Simulation summary

r²SCAN gives Ge_Sb substitutional defect at a 30° Shockley partial with Ga core in gallium antimonide (F-43m, #216) (Burgers vector 1/6⟨112⟩, line along ⟨110⟩, glide plane (111), core structure: glide set, with its core atoms paired along the line, one defect per 17.3 Å of line) (remark: this method missed its lab check in Si; includes the potential of a charged line, which depends on the cell) an E_b to the dislocation (E_b > 0 attractive), E_F − E_VBM = 0.09 eV of -0.04 eV and an E_b to the dislocation (E_b > 0 attractive), E_F − E_VBM = 0.36 eV of -0.04 eV.

PBE0-D3(BJ) on r2SCAN+rVV10 geometries gives the reaction Mg-O + HF → Mg-F + H-O of one molecule with one Mg-O bond in a-CaMgSi2O6 (at one 1.91 Å bond picked for a low product, with the attacked Mg bonded to 5 O, and the leaving O to 1 Si, 1 Mg and 1 Ca at angles of 98° and 123° to the bond) (remark: the same calculation in r2SCAN+rVV10 missed its lab check on reaction energies; a learned potential made the glass; other bonds change too; the search is unsure in glasses with a metal; the molecule falls apart with no barrier; the attacked bond doesn't fully break) an energy of the product minus that of the free molecule plus the empty glass of -1.64 eV.

harmonic transition-state theory on RPBE//rev-vdW-DF2 predicts that the reaction AlH(dmap)* → Al(dmap)* + H* on Al-terminated Ni2Al3(10-11) (dmap: 1-dimethylamino-2-propoxide) has a decadic logarithm of the forward rate coefficient in s⁻¹ at 200 °C of 8.5, a decadic logarithm of the forward rate coefficient in s⁻¹ at 300 °C of 9.3, a decadic logarithm of the forward rate coefficient in s⁻¹ at 400 °C of 9.9 and a base-10 logarithm of the per-site reverse rate constant in s⁻¹ at 300 °C and unit coverages of 8.3.

CCSD(T)//ωB97X-D3(BJ) predicts that electron-impact ion-pair formation from gas-phase FeBr2(CO)2 giving FeBr(CO)2⁺ and Br⁻ (remark: not checked against measurements) has a minimum energy thermochemically required for the reaction at 0 K of 7.33 eV.

HSE06 on r2SCAN geometries predicts that the recoil ejection of Si from the surface of 4H-SiC(000-1):H, one H per outermost C atom (kick along the outward normal to the Si atom, which has 4 Si-C bonds to the surface and lies 1.70 Å below the highest atom, 0.98 nm² cell at 0 K) (remark: not checked against measurements) has an E_removal (neutral Si to infinite separation, unrelaxed) of 13.70 eV.

PBEsol ΔSCF on r2SCAN+rVV10 geometries gives a surface Mo atom (bonded to H and 10 Mo, and to C of the adsorbate; level with the adsorbate-free surface's top heavy atom; one of 2 alike) beside reacted SiMe3F (split into C2H6FSi (on Mo) and CH3 (on Mo)) on adsorbate-free Mo(110) (coverage 0.89 per nm²) (remark: its lab check passed, but had no case like this; other products may be lower) a Mo 3d5/2 binding energy (referenced to the Fermi level, calibrated to one measured line) of 227.73 eV and a Mo 3d5/2 BE shift from the substrate signal of -0.16 eV.

r2SCAN+rVV10 predicts that the band of the O-H stretch of weakly hydrogen-bonded OH bonded to two Al (one mode per cell) at the reacting site after the step O-H* + SiPh(OMe)3 → O-SiPh(OMe)2* + MeOH on hydroxylated alpha-Al2O3 (0001) carrying 15.3 × 10¹⁴ bridging OH/cm² (1.4 nm² cell) (remark: such values missed their lab check in r2SCAN+rVV10; the product may have lower forms) has a wave number (harmonic) of 3793 1/cm and a vibrational wavenumber in the harmonic approximation with hydrogen exchanged for deuterium of 2761 1/cm.

B3LYP-D4/C-PCM gives the second transition structure for H2SO5 oxidation of the Ge-Si bond in water, Ge(OH)3-SiH3 cluster representing SiGe (3 further explicit waters, etchant at 1 mol/L, its parts already together, multistep oxidation; at this point: Ge-O forms, O-O breaks and 2 H transfers) a Ge(central)–Si(leaving) bond length of 3.381 Å, a magnitude of the imaginary frequency ν‡ of 482 1/cm, a Ge-O distance (forming bond) of 2.271 Å and an attack angle relative to the bond to the leaving group of 28 °.

LAK on r2SCAN geometries gives an O atom (bonded to 2 In and 1 Zn; to 3 In and 1 Zn without the defect; 3.65 Å from the defect) at interstitial H (charge +1; as a hydroxyl; nearest metals Zn at 2.5 Å, Zn at 2.6 Å, Zn at 2.6 Å, In at 2.6 Å and In at 2.8 Å) in a-InZnO (In:Zn = 1:1) (remark: such values missed their lab check; a learned potential made the glass) an electric quadrupole coupling constant C_Q of the O-17 nucleus of 4.85 MHz.

transition-state theory with Eckart tunneling on ωB97M-V//ωB97X-D3(BJ) gives the gas-phase ligand exchange Ta((CH3)3CN)(N(CH3)2)3 + SiH2Cl2 → TaH((CH3)3CN)(N(CH3)2)2 + SiHCl2N(CH3)2 (remark: not checked against measurements) a log10 of the reaction efficiency k/k_coll at 100 °C in the high-pressure limit of -9.7, a log10 of the reaction efficiency k/k_coll at 200 °C in the high-pressure limit of -9.0, a log10 of the reaction efficiency k/k_coll at 300 °C in the high-pressure limit of -8.6 and a log10 of the reaction efficiency k/k_coll at 400 °C in the high-pressure limit of -8.3.

harmonic transition-state theory on rev-vdW-DF2 predicts that CH2CHCH2* → CH2CHCH* + H* on δ-Ni2Si(100) (b < a < c), Ni-terminated, 11.5 Si nm⁻² precoverage (1.05 nm² cell) (remark: this method missed its lab check on clean surfaces' barriers; the surface itself rearranges; the layer rearranges into a higher form than its reference, and a lower one may exist; the barrier may be too high, as the path starts above the reactants' lowest state) has a base-10 logarithm of the per-site reverse rate constant in s⁻¹ at 300 °C and unit coverages of 3.0.

PBEsol gives the band of the bend of OH bonded to three La (mixed with the antisymmetric La-O stretch of OH bonded to three La; the 5th highest in wavenumber of 6 such; 6 modes per cell) on hydroxyl-terminated hexagonal La2O3(0001) with a surface OH density of 10.0 nm⁻² (1.2 nm² cell) (remark: not checked against measurements; one of several forms of this termination; rough, from few k-points) an in-plane IR intensity per cell (x + y) of 830 km/mol.

r2SCAN+rVV10 predicts that the reaction CoCp(CO)2 → Co(C5H5)(CO)* + CO* (dissociative adsorption) on pristine Pt(111) surface (1.07 nm² cell) (remark: a structure isn't fully relaxed) has a transition-state interatomic distance of the Co–C bond broken in the reaction of 2.58 Å and a lower bound on the TS imaginary frequency of 130 1/cm.

HISS predicts that an As dangling bond with one As, one Ga and one In back-bond near the Al2O3/As-terminated In0.5Ga0.5As(001) interface (1.4 Å into the In0.5Ga0.5As from interface 2, the lower As-terminated (001) face of In0.5Ga0.5As against Al2O3, total charge 0, reaction: As-H + H′2 → As-H′ + HH′) (remark: one path at one site in one model; an end point may not be fully relaxed; the path dips below its start; not checked against measurements) has an E_IS − [E(neutral passivated site) + E(H2, gas)] of 0.16 eV.

G0W0@ωB97X-D3(BJ)//ωB97X-D3(BJ) gives gaseous LaCl3(NHMe2) (name: trichloro(dimethylamine)lanthanum) (remark: not checked against measurements) a binding energy of the occupied level numbered 13 from the HOMO, degenerate sets counted once of 22.8 eV, a binding energy of the occupied level numbered 14 from the HOMO, degenerate sets counted once of 23.3 eV, a binding energy of the occupied level numbered 15 from the HOMO, degenerate sets counted once of 24.4 eV, a binding energy of the occupied level numbered 16 from the HOMO, degenerate sets counted once of 26.3 eV, a binding energy of the occupied level numbered 17 from the HOMO, degenerate sets counted once of 26.7 eV and a binding energy of the occupied level numbered 18 from the HOMO, degenerate sets counted once of 30.1 eV.

HSE06 predicts that a silicon-on-hafnium antisite adjacent to titanium replacing hafnium (Si_Hf–Ti_Hf) in hafnon (hafnium orthosilicate) (in its lowest form at each charge) (remark: the supercell may bias an open shell's anisotropy; it may have changed its form; not checked against measurements) has an ε(+1/0) − E_VBM at ΔV/V = -1.5% (hydrostatic) of 0.831 eV and a (+1/0) charge transition level above the VBM at -2% biaxial strain in the (001) plane of 0.739 eV.

r²SCAN gives an O atom (bonded to 2 In and 2 Ga; 2.69 Å from the defect) at an O vacancy (charge 0; the missing O was bonded to 2 Ga and 1 Zn; nearest metals Ga at 1.6 Å, Zn at 1.7 Å, Ga at 2.2 Å, Ga at 2.6 Å and In at 3.3 Å) in In-Ga-Zn oxide (amorphous, 1:4:1 metal atomic ratio) (remark: such values missed their lab check; a learned potential made the glass) an electric quadrupole coupling constant C_Q of the O-17 nucleus of 2.60 MHz and an EFG asymmetry parameter η of 0.78.

PBEsol on HSE06 geometries gives Co on B's site in BN (F-43m) (charge -1, spin 3/2, about Td symmetry) a net unpaired spin on all boron atoms combined of 0.18 electrons, a net unpaired spin on all cobalt atoms combined of 2.08 electrons and a net unpaired spin on all nitrogen atoms combined of 0.73 electrons.

HISS predicts that an O vacancy with added H near the interface of amorphous La2O3 on amorphous SiO2 (3.1 Å into the amorphous La2O3 from interface 1) (remark: one site in one model; not checked against measurements) has an energy required to remove the H atom to a free neutral atom at fixed defect charge +1 of 3.50 eV, an energy required to remove the H atom to a free neutral atom at fixed defect charge 0 of 3.50 eV, an energy required to remove the H atom to a free neutral atom at fixed defect charge -1 of 3.52 eV and an energy released on binding a free H atom, with the Fermi level at the conduction-band minimum of amorphous La2O3 of 3.52 eV.

HSE06 band edges on the r2SCAN+rVV10 line-up predicts that an MFM capacitor at V = 0 (film: Pca21 HfO2 (001), both electrodes: Mo (110)) (8 cation planes thick, bcc Mo strained to fit the film, abrupt single-domain model, polarization counted from cubic fluorite, with 1 O added for each outermost cation at its top interface, polarized away from the top interface) (remark: this method missed its lab check) has an electron injection barrier at the electrode from which the polarization points away of 2.75 eV, an electron Schottky barrier height with polarization pointing toward the interface of 2.74 eV, a Φ_p (P pointing away from the interface) of 3.38 eV and a Φ_p (P pointing toward the interface) of 3.39 eV.

HSE06 ΔSCF on r2SCAN+rVV10 geometries gives a Zn atom (in C2H5Zn; bonded to C, and to 2 O of the surface) of the adsorbed product of the step O-H* + ZnEt2 → O-ZnEt* + C2H6 on rutile SnO2(110) hydroxylated to 4.7 terminal OH and 4.7 bridging OH per nm² (coverage 0.78 per nm²) (remark: its lab check passed, but had no case like this; its calibration, in a metal, may not carry over; the product may have lower forms) a BE(Zn 2p3/2) relative to E_vac of the surface prior to adsorption (single-line experimental calibration) of 1027.29 eV.

LDA gives ZB AlN containing 16.7% beryllium and 16.7% titanium (cation basis) (stress-free, one quasi-random Al32Be8Ti8N48 cell) (remark: not checked against measurements) an energy difference from the wurtzite phase, E − E_wurtzite of 42.4 meV per formula unit.

r2SCAN+rVV10//rev-vdW-DF2 gives the reaction Ru(hfac)2(CO)2* → Ru(hfac)(CO)2* + hfac* on Ru(0001) precovered with 3.8 NH per nm² (1.59 nm² cell, hfac: hexafluoroacetylacetonate) (remark: the same calculation in rev-vdW-DF2 missed its lab check on clean surfaces' barriers; any barrier to entering the layer is left out; DFT didn't follow the whole path) a transition-state energy relative to the gas-phase reactant of -2.90 eV.

r²SCAN gives a freestanding (111) thin film (t = 0.49 nm) of ScAl (Pm-3m, #221) (5 atomic layers, both faces Al-terminated, 300 K, current along [1-21]) (remark: not checked against measurements; partly reconstructed from the ideal cut; magnetic here, unlike the bulk, perhaps spuriously; functionals differ widely on its moments) a Sharvin conductance per width G_Sh/W at a Fermi-level offset of -0.2 eV of 2.30 G₀/nm, a Sharvin conductance per width G_Sh/W at a Fermi-level offset of -0.1 eV of 2.58 G₀/nm, a Sharvin conductance per width G_Sh/W at a Fermi-level offset of +0.1 eV of 2.96 G₀/nm and a Sharvin conductance per width G_Sh/W at a Fermi-level offset of +0.2 eV of 3.45 G₀/nm.

B3LYP-D4/C-PCM predicts that the second saddle point on the aqueous OH⁻ cleavage path of the Si-Si bond of Si(SiH3)(OH)2-SiH3 (cluster model of silicon) (4 further explicit waters, etchant at 1 mol/L, associative path; at this point: Si-Si breaks) has a Si-Si bond distance (bond to the leaving group) of 2.973 Å and a magnitude of the imaginary frequency ν‡ of 102 1/cm.

binary-encounter-Bethe (BEB) theory on G0W0 levels//ωB97X-D3(BJ) gives gaseous Ta(NEtMe) (name: (ethylmethylamido)tantalum) (remark: not checked against measurements) an electron-impact TICS at 8 eV of 1.15 Å², an electron-impact TICS at 10 eV of 2.86 Å², an electron-impact TICS at 12 eV of 4.44 Å², an electron-impact TICS at 15 eV of 6.80 Å², an electron-impact TICS at 20 eV of 10.8 Å² and an electron-impact TICS at 30 eV of 15.7 Å².

r2SCAN+rVV10//rev-vdW-DF2 gives ZrF adsorbed on Si-terminated ZrSi2(021) (axes c < a < b) (remark: the same calculation in rev-vdW-DF2 missed its lab check) a ΔE_f (vs. Zr(s), HF(g), H2(g)) of -3.00 eV.

G0W0@ωB97X-D3(BJ)//ωB97X-D3(BJ) gives gaseous WO2Cl2 (name: dichlorodioxotungsten) (remark: not checked against measurements) a binding energy of the occupied level numbered 7 from the HOMO, degenerate sets counted once of 14.8 eV, a binding energy of the occupied level numbered 8 from the HOMO, degenerate sets counted once of 14.9 eV, a binding energy of the occupied level numbered 9 from the HOMO, degenerate sets counted once of 15.0 eV, a binding energy of the occupied level numbered 10 from the HOMO, degenerate sets counted once of 15.1 eV, a binding energy of the occupied level numbered 11 from the HOMO, degenerate sets counted once of 15.4 eV and a binding energy of the occupied level numbered 12 from the HOMO, degenerate sets counted once of 25.8 eV.

RPBE//rev-vdW-DF2 predicts that AlH(CH3) adsorbed on Al-terminated RuAl(100) precovered with 3.1 (Cp) per nm² (1.61 nm² cell) (remark: the same calculation in rev-vdW-DF2 missed its lab check on clean surfaces; the clean surface's cell may differ in width) has a change in E_ads with respect to the pristine surface (positive = less strongly bound) of 0.39 eV.

r2SCAN+rVV10 predicts that a surface Hf atom (bonded to 6 O; 0.9 Å below the adsorbate-free surface's top heavy atom) beside reacted Si2H6 (split into H5Si2 (on Hf and O) and H (on Hf)) on bare monoclinic HfO2(001) (coverage 0.95 per nm²) (remark: the surface is metastable, as it has a lower form; other products may be lower) has a minimum Hf–O bond length of 2.03 Å and a length of the longest hafnium–oxygen bond of 2.29 Å.

r2SCAN on HSE06 geometries predicts that a vacancy of Zr in ZrSiO4 (I41/amd) (charge -1, spin 1/2, about C1 symmetry, nucleus: O with 1 Si at 1.70 Å and 1 Zr at 2.38 Å, with the most spin) (remark: this charge is never the stable one; the state is in doubt; in a test radical the isotropic part was over 25% off the all-electron value) has a ¹⁷O Fermi contact term of -87.9 MHz and an A_dip(¹⁷O) (A∥ = A_iso + 2A_dip) of -120 MHz.

RPBE//rev-vdW-DF2 gives the reaction 2 Al(CH3)3(g) + 1/2 [NiCl2]2(g) → Ni(s) + 2 Al(CH3)2Cl(g) + 2 CH3(g) (remark: this method missed its lab check, putting depositions too far uphill) an electronic contribution to the reaction energy of 0.41 eV, a ΔG_rxn (200 °C, each gas at 1 bar) of -0.62 eV, a ΔG_rxn (300 °C, each gas at 1 bar) of -0.80 eV and a ΔG_rxn (400 °C, each gas at 1 bar) of -0.98 eV.